Calculations on the reaction P (adatom) + As (top layer) → P (top layer) + As (adatom) (incorporation of an adatom) on otherwise bare Si(001)-2×1 surface with a full top layer of As atoms (2.36 nm² simulation cell) with RPBE//r²SCAN+rVV10 (remark: not checked against measurements) yield an incorporation energy (negative if favourable) of -0.27 eV.
Calculations on the reaction Si (adatom) + Sb (top layer) → Si (top layer) + Sb (adatom) (incorporation of an adatom) on clean Si(001)-2×1, with its top layer of Sb (2.36 nm² cell) with r²SCAN+rVV10 (remark: not checked against measurements; includes a rearrangement of the surface; its electronic state is in doubt) yield an incorporation energy (negative if favourable) of -0.51 eV.
Calculations on the reaction Ga (adatom) + In (top layer) → Ga (top layer) + In (adatom) (incorporation of an adatom) on clean (110) surface of InP (computational cell spanning 1.47 nm^2) with RPBE//r²SCAN+rVV10 (remark: not checked against measurements) yield an incorporation energy (negative if favourable) of -0.62 eV.
Calculations on the reaction P (adatom) + Si (top layer) → P (top layer) + Si (adatom) (incorporation of an adatom) on clean Si(001)-(2×1) under −1.5% biaxial strain (2.29 nm² simulation cell) with rev-vdW-DF2//r²SCAN+rVV10 (remark: not checked against measurements) yield an incorporation energy (negative if favourable) of -0.41 eV.